{"formula": "Ta2Mo3", "sg": "R-3m", "case": "(0001) surface, 9.3 Å film", "xc": "PBEsol", "surface energy per unit area [J m-2]": 3.74}